LiFeB2O5 in P-1 / r²SCAN+U / maximum local moment m_max: 4.01 μ_B / magnetisation μ_0M: 0.00 T / energy advantage of parallel spin alignment over the best alternative arrangement: -10 meV per magnetic atom
Ac2CdO4 in Pbca / HSE06 / theoretical energy band gap: 3.05 eV
Cs2B3C13 in Pmm2 / r2SCAN / bulk elastic modulus: 94 GPa
LiHf2ZrSe6 in P-31m, (0001) surface, slab: large / the study of adsorption in BEEF-vdW (on RPBE's structures) / Bayesian error estimate σ for the adsorption energy of oxygen (BEEF-vdW): 0.41 eV
BaTaO3 in P63/mmc / r2SCAN / enthalpy of formation: -3.10 eV per atom
SrPdO3 in Pnma / r²SCAN+rVV10 / shear modulus: 46 GPa / Young's modulus: 118 GPa
Y5Os3 in P4/ncc / r2SCAN / magnetization M: 0.00 μ_B/atom
W2Co3Ge in P63/mmc, (11-20) surface, slab: large / RPBE / ΔE_C (RPBE): 0.93 eV / ΔE_O (RPBE): -1.27 eV / difference in energy of adsorption (C minus O) at the GGA-RPBE level: 2.20 eV
Hf2Sb in P63/mmc / r2SCAN / enthalpy of formation: -0.32 eV per atom
ScGaS3 in Cmc21 / HSE06 / theoretical energy band gap: 2.79 eV
NiPt3Sn4 in P-3m1, (10-13) surface, no spin / PBEsol / γ_surf: 1.23 J/m2
Fe3Al3Si2 in P-1 / r2SCAN / maximum local moment m_max: 1.38 μ_B / magnetisation μ_0M: 0.00 T / spin polarization ratio at the Fermi energy (absolute value): 0.00 %